Within HISS, RhAuCu4 [F-43m] is found to have a density of states within about 0.2 eV of the Fermi level of 0.256 states/eV per atom, a shear modulus (Hill average) of 59.51 GPa, a Young's modulus (Hill average) of 158.4 GPa, an elastic constant C11 of 217.9 GPa, an elastic constant C12 of 124.9 GPa and an elastic constant C44 of 70.18 GPa. Within DFT (LDA), cubic RuPtGaAl [#216] is found to have a density of states within about 0.2 eV of the Fermi level of 0.364 states/eV per atom, a mean Fermi velocity of 4.368 10⁵ m/s, a Drude plasma energy (mean over directions) of 4.696 eV and a resistivity times mean free path, ρλ (mean over directions) of 16.30 10⁻¹⁶ Ω m². CaPd3ZnAl [P2/m] was studied in DFT-r2SCAN, where its density of states within about 0.2 eV of the Fermi level equals 0.339 states/eV per atom. hexagonal TaTiVN3 [#174] was studied in DFT-PBEsol, where its density of states within about 0.2 eV of the Fermi level equals 0.256 states/eV per atom, its shear modulus (Hill average) equals 165.8 GPa, its Young's modulus (Hill average) equals 418.4 GPa, its elastic constant C11 equals 507.6 GPa, its elastic constant C12 equals 220.8 GPa and its elastic constant C13 equals 130.6 GPa. Within DFT (LDA), Ti4ZrCu [P4/mmm] is found to have a density of states within about 0.2 eV of the Fermi level of 1.050 states/eV per atom. Within PBEsol+SOC, cubic MgHf3N [#221] is found to have a density of states within about 0.2 eV of the Fermi level of 0.557 states/eV per atom. orthorhombic AgGa2Al5 [#69] was studied in DFT-HSE06, where its density of states within about 0.2 eV of the Fermi level equals 0.290 states/eV per atom. Within DFT-HSE06, NiAu2CuSn2 [Immm] (+2.25% uniaxial strain along [001], other dimensions held) is found to have a density of states within about 0.2 eV of the Fermi level of 0.319 states/eV per atom, an energy relative to the unstrained cell of 4.951 meV/atom and a uniaxial stress, positive in tension of 3.932 GPa. Within MS1, trigonal Sc3C2 [#164] (at 15 GPa) is found to have a density of states within about 0.2 eV of the Fermi level of 0.242 states/eV per atom. Within DFT-r2SCAN, hexagonal SnFe3Ge2 [#191] is found to have a density of states within about 0.2 eV of the Fermi level of 0.540 states/eV per atom, a spin polarisation near the Fermi level of -3.06 % and a largest spin moment on one atom of 2.407 μB. Within PBEsol+SOC, cubic MnCo2Pb [#225] is found to have a density of states within about 0.2 eV of the Fermi level of 0.406 states/eV per atom, a largest spin moment on one atom of 3.280 μB and a largest orbital moment on one atom, in size of 0.044 μB. tetragonal Mg2YPd2 [#139] was studied in DFT (LDA), where its density of states within about 0.2 eV of the Fermi level equals 0.482 states/eV per atom. Within r²SCAN-L, Ca4Au [Pm-3m] is found to have a density of states within about 0.2 eV of the Fermi level of 0.985 states/eV per atom. orthorhombic Hf2W2CN2 [#44] was studied in DFT-PBEsol, where its density of states within about 0.2 eV of the Fermi level equals 0.459 states/eV per atom, its shear modulus (Hill average) equals 145.2 GPa, its Young's modulus (Hill average) equals 374.6 GPa, its Poisson's ratio (Hill average) equals 0.290, its longitudinal speed of sound in a polycrystal equals 5.686 km/s and its transverse speed of sound in a polycrystal equals 3.092 km/s. Within revTPSS, cubic Ta3PtN [#221] is found to have a density of states within about 0.2 eV of the Fermi level of 0.705 states/eV per atom. Within DFT-HSE06, cubic Ta2TiIr [#225] is found to have a density of states within about 0.2 eV of the Fermi level of 0.559 states/eV per atom, a mean Fermi velocity of 4.583 10⁵ m/s, a shear modulus (Hill average) of 70.80 GPa, a Young's modulus (Hill average) of 193.3 GPa, an elastic constant C11 of 348.1 GPa and an elastic constant C12 of 184.4 GPa. trigonal Pb4CGe3 [#156] was studied in DFT-HSE06, where its density of states within about 0.2 eV of the Fermi level equals 0.240 states/eV per atom. tetragonal CaRuRhP2 [#119] was studied in HSE03, where its density of states within about 0.2 eV of the Fermi level equals 0.273 states/eV per atom. Within DFT (LDA), monoclinic BaAs2 [#11] is found to have a density of states within about 0.2 eV of the Fermi level of 0.236 states/eV per atom. cubic TiNbMo2 [#225] was studied in DFT (LDA), where its density of states within about 0.2 eV of the Fermi level equals 1.042 states/eV per atom and its mean Fermi velocity equals 5.274 10⁵ m/s. tetragonal ordered Sn0.375Ge0.625 [#115] ((110) plane strained biaxially by +0.75%) was studied in rSCAN, where its density of states within about 0.2 eV of the Fermi level equals 0.032 states/eV per atom. Within DFT-r2SCAN, trigonal ordered Ga0.75Al0.25As0.25Sb0.75 [#156] is found to have a density of states within about 0.2 eV of the Fermi level of 0.027 states/eV per atom. tetragonal TaZnGaMg [#119] was studied in SCAN, where its density of states within about 0.2 eV of the Fermi level equals 0.788 states/eV per atom and its mean Fermi velocity equals 3.248 10⁵ m/s. cubic RbSrMg4 [#216] was studied in DFT-r2SCAN (remark: doubtful), where its density of states within about 0.2 eV of the Fermi level equals 0.771 states/eV per atom. Within DFT-PBEsol, trigonal TiTaN2 [#164] is found to have a density of states within about 0.2 eV of the Fermi level of 0.549 states/eV per atom, a mean Fermi velocity of 3.508 10⁵ m/s, a shear modulus (Hill average) of 215.6 GPa, a Young's modulus (Hill average) of 525.8 GPa, an elastic constant C11 of 559.4 GPa and an elastic constant C12 of 144.1 GPa. tetragonal CaMg2Al2 [#139] was studied in DFT-r2SCAN, where its density of states within about 0.2 eV of the Fermi level equals 0.441 states/eV per atom. Within rVV10, rhombohedral GeSc2STe3 [#160] ((0001) plane strained biaxially by +1%) is found to have a density of states within about 0.2 eV of the Fermi level of 0.280 states/eV per atom, an energy relative to the unstrained cell of 1.592 meV/atom and a mean in-plane stress, positive in tension of 0.920 GPa. Within DFT-r2SCAN, tetragonal Ba2Al7Ge [#115] is found to have a density of states within about 0.2 eV of the Fermi level of 0.203 states/eV per atom. tetragonal ZrRuN [#129] was studied in SCAN, where its density of states within about 0.2 eV of the Fermi level equals 0.581 states/eV per atom. Within DFT-HSE06, cubic Nb3Sn [#223] (in the Mo3Sn lattice) is found to have a density of states within about 0.2 eV of the Fermi level of 1.137 states/eV per atom. Within r²SCAN+rVV10, tetragonal Sc3Ru2Au [#123] is found to have a density of states within about 0.2 eV of the Fermi level of 0.400 states/eV per atom. Within DFT-PBEsol, tetragonal Nb5WSn2 [#115] is found to have a density of states within about 0.2 eV of the Fermi level of 1.044 states/eV per atom.